compound  system  method  remark  result
bare Cu2O(111)  ordered monolayer of the alcohol C12H26O (R-OH → RO* + H*, R = dodecyl, H* on a surface anion)  optB88-vdW on rev-vdW-DF2 geometries  this kind of calculation missed its lab check; a non-stoichiometric surface may be more stable; at one density or more, not every molecule is bonded to the surface; at one density or more, protons moved, so the layer isn't quite the equation's product; at one density or more, includes a rearrangement of the surface  energetically most favourable coverage on a per-molecule basis, of 3.23 and 4.84 3.23 molecules/nm²
clean (-111) surface of monoclinic HfO2  ordered monolayer of the thiol C6H6S (R-SH → RS* + H*, R = phenyl, H* on a surface anion)  BEEF-vdW on rev-vdW-DF2 geometries  this kind of calculation missed its lab check; at one density or more, protons moved, so the layer isn't quite the equation's product  energetically most favourable coverage on a per-molecule basis, of 2.29 and 4.58 2.29 molecules/nm²
bare W(110)  ordered monolayer of the carboxylic acid C3H6O2 (R-COOH → RCOO* + ½ H2, R = ethyl)  optB88-vdW on rev-vdW-DF2 geometries  this kind of calculation missed its lab check; at one density or more, a carboxylate has bent over, and binds through its carbon too  grafting density giving the lowest per-molecule energy (of 3.54, 4.04 and 4.72) 4.72 molecules/nm²
bare Mo(110)  ordered monolayer of the amine C6H7N (R-NH2 → RNH2*, R = phenyl)  r²SCAN+rVV10 on rev-vdW-DF2 geometries  this kind of calculation missed its lab check  grafting density giving the lowest per-molecule energy (of 3.58, 4.09 and 4.77) 3.58 molecules/nm²
Cu(111) (clean surface)  ordered monolayer of the thiol C10H5F17S (R-SH → RS* + ½ H2, R = 1H,1H,2H,2H-perfluorodecyl)  BEEF-vdW on rev-vdW-DF2 geometries  this kind of calculation missed its lab check; without the metal adatoms that real thiolates bind  grafting density giving the lowest per-molecule energy (of 2.6, 3.04 and 3.64) 3.04 molecules/nm²
TiO2(101) (anatase, clean surface)  ordered monolayer of the carboxylic acid C7H6O2 (R-COOH → RCOO* + H*, R = phenyl, H* on a surface anion)  rev-vdW-DF2  this kind of calculation missed its lab check; at one density or more, protons moved, so the layer isn't quite the equation's product  grafting density giving the lowest per-molecule energy (of 2.58, 3.45 and 5.17) 3.45 molecules/nm²
Ru(0001) (clean surface)  ordered monolayer of the carboxylic acid C11H5F17O2 (R-COOH → RCOO* + ½ H2, R = 1H,1H,2H,2H-perfluorodecyl)  r²SCAN+rVV10 on rev-vdW-DF2 geometries  this kind of calculation missed its lab check  grafting density giving the lowest per-molecule energy (of 2.27, 2.65 and 3.17) 2.65 molecules/nm²
bare α-Al2O3(0001) slab  ordered monolayer of the carboxylic acid C12H22O2 (R-COOH → RCOO* + H*, R = undec-10-enyl, H* on a surface anion)  r²SCAN+rVV10 on rev-vdW-DF2 geometries  this kind of calculation missed its lab check  grafting density giving the lowest per-molecule energy (of 2.56, 3.41 and 5.11) 3.41 molecules/nm²